* CoTi3Te6 (R-3): r2SCAN magnetic polarization J 0.043 T, P(EF) 62 %
* FeRu2Rh9 (P4/mmm): r2SCAN ⟨V_Bader⟩(Fe) 10.1 Å³, ⟨V_Bader⟩(Ru) 13.4 Å³, ⟨V_Bader⟩(Rh) 14.0 Å³
* HfZr2Pd2 (P4/mbm, No. 127): r2SCAN hafnium 5d density of states at the Fermi energy per eV per hafnium atom 1.31, zirconium 4d density of states at the Fermi energy per eV per zirconium atom 0.99, palladium 4d density of states at the Fermi energy per eV per palladium atom 0.18
* TlHg2AlBr4 (P1, No. 1): r²SCAN+rVV10 heat of formation -0.83 eV/atom
* V6Cr5Rh (Immm, No. 71): r2SCAN magnetic polarization J 0.14 T, P(EF) -61 %
* Ni3Ga2Al (P-3m1, No. 164): r2SCAN ρλ along the worst axis 7.63 ×10⁻¹⁶ Ω m²
* NbNi15Cu4 (P4/mmm, No. 123): r2SCAN ρλ along the worst axis 24.1 ×10⁻¹⁶ Ω m², transport spin polarization 27 %
* Mo5Pt3 (Cmmm, No. 65): r2SCAN shear modulus μ 133 GPa, modulus of elasticity 345 GPa, Poisson ratio (ν) 0.30, calculated density 14.5 g/cm3, bulk modulus (K) 288 GPa, universal anisotropic index 1.4